Calculated properties

According to DFT (r2SCAN), LaCoRhAs2 (P4/nmm) has a reflectance (450 nm) of 41 %, a reflectance (550 nm) of 45 %, a reflectance (633 nm) of 51 % and a reflectance (650 nm) of 52 %.

At the DFT (r2SCAN) level, Sc2CH2 (P-3m1, trigonal) shows a reflectance (450 nm) of 32 %, a reflectance (550 nm) of 43 %, a reflectance (633 nm) of 35 % and a reflectance (650 nm) of 35 %.

According to DFT (r2SCAN), LaCu2Zn4 (I4/mmm, tetragonal) has a reflectance (450 nm) of 66 %, a reflectance (550 nm) of 59 %, a reflectance (633 nm) of 60 % and a reflectance (650 nm) of 61 %.

According to DFT (r2SCAN), Sr2ScIr4Sn3 (P-4m2) has a reflectance (450 nm) of 46 %, a reflectance (550 nm) of 43 %, a reflectance (633 nm) of 49 % and a reflectance (650 nm) of 50 %.

At the DFT (r2SCAN) level, Nb2Rh2Pd (C2/m) shows a reflectance (450 nm) of 59 %, a reflectance (550 nm) of 60 %, a reflectance (633 nm) of 60 % and a reflectance (650 nm) of 60 %.

According to DFT (r2SCAN), ThRuIn (C2/m, monoclinic) has a reflectance (450 nm) of 47 %, a reflectance (550 nm) of 51 %, a reflectance (633 nm) of 52 % and a reflectance (650 nm) of 52 %.

According to DFT (r2SCAN), Ti3SbN (C2/m, monoclinic) has a reflectance (450 nm) of 50 %, a reflectance (550 nm) of 54 %, a reflectance (633 nm) of 55 % and a reflectance (650 nm) of 55 %.

According to DFT (r2SCAN), BaRh3P2 (C2/m, monoclinic) has a reflectance (450 nm) of 46 %, a reflectance (550 nm) of 52 %, a reflectance (633 nm) of 53 % and a reflectance (650 nm) of 53 %.

At the r²SCAN+rVV10 level, TiSnS4 (C2/m, monoclinic) shows a reflectance (450 nm) of 26 %, a reflectance (550 nm) of 35 %, a reflectance (633 nm) of 35 % and a reflectance (650 nm) of 34 %.

According to DFT (r2SCAN), YTiNi2 (P4/mmm, tetragonal) has a reflectance (450 nm) of 42 %, a reflectance (550 nm) of 50 %, a reflectance (633 nm) of 53 % and a reflectance (650 nm) of 53 %.

At the DFT (r2SCAN) level, Sr5Ag3 (I4/mcm, tetragonal) shows a reflectance (450 nm) of 57 %, a reflectance (550 nm) of 68 %, a reflectance (633 nm) of 70 % and a reflectance (650 nm) of 70 %.

At the r²SCAN+rVV10 level, TaNi2TeSe (Pnma, orthorhombic) shows a reflectance (450 nm) of 43 %, a reflectance (550 nm) of 45 %, a reflectance (633 nm) of 50 % and a reflectance (650 nm) of 50 %.

At the DFT (r2SCAN) level, Pd6AuGa2 (Fmmm) shows a reflectance (450 nm) of 51 %, a reflectance (550 nm) of 57 %, a reflectance (633 nm) of 62 % and a reflectance (650 nm) of 63 %.

At the DFT (r2SCAN) level, Nb2IrPd2 (Immm, orthorhombic) shows a reflectance (450 nm) of 55 %, a reflectance (550 nm) of 55 %, a reflectance (633 nm) of 58 % and a reflectance (650 nm) of 58 %.

At the DFT (r2SCAN) level, RhZn2In (I-4m2, tetragonal) shows a reflectance (450 nm) of 48 %, a reflectance (550 nm) of 47 %, a reflectance (633 nm) of 47 % and a reflectance (650 nm) of 47 %.

According to DFT (r2SCAN), CaPtCuGa2 (I-4m2, tetragonal) has a reflectance (450 nm) of 51 %, a reflectance (550 nm) of 68 %, a reflectance (633 nm) of 74 % and a reflectance (650 nm) of 75 %.

At the DFT (r2SCAN) level, Sr2PtGeN (P2_1/m, monoclinic) shows a reflectance (450 nm) of 28 %, a reflectance (550 nm) of 41 %, a reflectance (633 nm) of 41 % and a reflectance (650 nm) of 40 %.

According to DFT (r2SCAN), Ta4GaC2P (P-6m2, hexagonal) has a reflectance (450 nm) of 48 %, a reflectance (550 nm) of 45 %, a reflectance (633 nm) of 49 % and a reflectance (650 nm) of 49 %.

At the DFT (r2SCAN) level, V3Se4 (C2/m) shows a reflectance (450 nm) of 34 %, a reflectance (550 nm) of 33 %, a reflectance (633 nm) of 33 % and a reflectance (650 nm) of 32 %.

At the DFT (r2SCAN) level, Sr2Pd3AuGe4 (P-4m2, tetragonal) shows a reflectance (450 nm) of 45 %, a reflectance (550 nm) of 64 %, a reflectance (633 nm) of 69 % and a reflectance (650 nm) of 70 %.

According to DFT (r2SCAN), V6AlP (Pm-3, cubic) has a reflectance (450 nm) of 58 %, a reflectance (550 nm) of 58 %, a reflectance (633 nm) of 60 % and a reflectance (650 nm) of 60 %.

According to DFT (r2SCAN), CaScGe2 (Amm2) has a reflectance (450 nm) of 46 %, a reflectance (550 nm) of 41 %, a reflectance (633 nm) of 38 % and a reflectance (650 nm) of 37 %.

At the DFT (r2SCAN) level, SrAg5Zn7 (Imm2) shows a reflectance (450 nm) of 73 %, a reflectance (550 nm) of 78 %, a reflectance (633 nm) of 82 % and a reflectance (650 nm) of 83 %.

At the DFT (r2SCAN) level, Ni4CuAl5 (P4/mmm, tetragonal) shows a reflectance (450 nm) of 53 %, a reflectance (550 nm) of 50 %, a reflectance (633 nm) of 37 % and a reflectance (650 nm) of 35 %.

At the DFT (r2SCAN) level, Pd2CuBi (P4/mmm, tetragonal) shows a reflectance (450 nm) of 58 %, a reflectance (550 nm) of 61 %, a reflectance (633 nm) of 64 % and a reflectance (650 nm) of 65 %.

At the DFT (r2SCAN) level, Y6PtS5 (C2/m) shows a reflectance (450 nm) of 26 %, a reflectance (550 nm) of 51 %, a reflectance (633 nm) of 58 % and a reflectance (650 nm) of 57 %.

According to DFT (r2SCAN), La2Pd5Ga5 (Pmmm, orthorhombic) has a reflectance (450 nm) of 45 %, a reflectance (550 nm) of 52 %, a reflectance (633 nm) of 53 % and a reflectance (650 nm) of 55 %.

According to DFT (r2SCAN), BaPtIn3 (P4/nmm, tetragonal) has a reflectance (450 nm) of 50 %, a reflectance (550 nm) of 62 %, a reflectance (633 nm) of 60 % and a reflectance (650 nm) of 61 %.

At the DFT (r2SCAN) level, LaZn3Al (Cmme, orthorhombic) shows a reflectance (450 nm) of 57 %, a reflectance (550 nm) of 53 %, a reflectance (633 nm) of 54 % and a reflectance (650 nm) of 54 %.

At the DFT (r2SCAN) level, Au3Sn4 (C2/m, monoclinic) shows a reflectance (450 nm) of 73 %, a reflectance (550 nm) of 73 %, a reflectance (633 nm) of 76 % and a reflectance (650 nm) of 76 %.

At the DFT (r2SCAN) level, ZrNb2Ru3 (Cmmm, orthorhombic) shows a reflectance (450 nm) of 59 %, a reflectance (550 nm) of 56 %, a reflectance (633 nm) of 53 % and a reflectance (650 nm) of 52 %.

At the DFT (r2SCAN) level, Rh2SnBi (Pmc21) shows a reflectance (450 nm) of 50 %, a reflectance (550 nm) of 53 %, a reflectance (633 nm) of 56 % and a reflectance (650 nm) of 57 %.